Calculated properties

formula, space group, system, functional, remark, result
cubic Pd₇Co, Fm-3m, -, PBEsol+SOC, -, largest atomic spin magnetic moment 2.111 Bohr magnetons; largest absolute orbital contribution to an atom's magnetic moment 0.149 Bohr magnetons
rhombohedral Zn₂HgBeS₄, R3m, under uniaxial strain of +0.75% in the [1-100] direction, hybrid DFT (HSE06), -, computed minimum direct band gap 2.022 eV
rhombohedral ZrSnCl₆, R-3, -, HSEsol, -, lowest q = 0 optical phonon frequency ν_opt (minus sign if imaginary) 48.43 1/cm
cubic Ag₂YMg, Fm-3m, -, WC, -, density of electronic states g(E) within roughly 0.2 eV on either side of the Fermi level 0.741 states/eV per atom; average electron speed at the Fermi level 5.022 10⁵ m/s
Al2Tl2SSe3, P3m1, -, PET-OMAD-S (machine-learned potential), -, V/N 22 Å^3/atom
TiAg2In, F-43m, -, PET-OMAD-S (machine-learned potential), -, G_Hill 27.53 GPa; E_VRH 76.01 GPa; c11 115.2 GPa; c12 101.3 GPa; c44 62.20 GPa; ν (Hill average) 0.380
hexagonal ZnAgMg, P-6m2, -, AM05, -, density of electronic states g(E) within roughly 0.2 eV on either side of the Fermi level 0.274 states/eV per atom; average electron speed at the Fermi level 10.55 10⁵ m/s
Ni2CuAl, I-4m2, -, PET-OMat-S (machine-learned potential), -, c44 95.24 GPa; ν (Hill average) 0.340; isotropic aggregate VP 5.698 km s⁻¹; transverse acoustic velocity vT in polycrystalline form 2.805 km s⁻¹; Debye temperature from elastic constants 414.4 K
tetragonal In₂Pd₃, I4/mmm, -, DFT (PBEsol), -, density of electronic states g(E) within roughly 0.2 eV on either side of the Fermi level 0.342 states/eV per atom; G_Hill 24.57 GPa; E_VRH 69.82 GPa; c11 153.2 GPa; c12 152.6 GPa; c13 127.8 GPa
hexagonal Al₆Ga₂Mn, P-62m, -, PBEsol+DMFT, -, maximum long-time d-shell magnetic moment in the paramagnetic phase 0.212 Bohr magnetons; largest unscreened (instantaneous) d-shell local moment 1.850 Bohr magnetons; quasiparticle mass renormalization 1.133
tetragonal AlSc₂Y₃N₆, P4/mmm, -, r2SCAN+SOC, -, computed band gap 0.4 eV
tetragonal HfPb₂O₄, P4₂/mbc, lattice fixed to that of Sn₂HfO₄, DFT (PBEsol), -, static relative permittivity 17
monoclinic GaTlO₂Cl₂, C2/c, -, r2SCAN+D4, -, V/N 19 Å^3/atom
CsKS, P42/mmc, -, hybrid DFT (HSE06), without LO-TO splitting, ω_max(Γ) 178 1/cm
tetragonal ZnAu₂Y₃, P4/mmm, -, PET-MAD-S 1.6 (machine-learned potential), -, bulk modulus K 76 GPa
rhombohedral nickel metasilicate (NiSiO₃), R3c, -, DFT (r2SCAN), -, magnetic moment per atom 0.4 μB/atom